r2SCAN+rVV10 gives the reaction [C5HF6O2]* + HfCl4 → Cl* + [C5HF6O2]HfCl3* at a full inhibitor layer of hexafluoroacetylacetone (enol) (bound by Hhfac + OH* → C5HO2F6* + H2O; 2.5 per nm²), less one molecule per cell, on amorphous HfO2 with 6.7 OH per 100 Å² of surface (1.19 nm² periodic slab model) (remark: not checked against measurements; in the adsorbed product the ligand only bridges to the surface; one patch of a glass that a learned potential made; the reference layer relaxed to a lower form) a reaction energy from the separated reactants to the adsorbed products of -1.13 eV.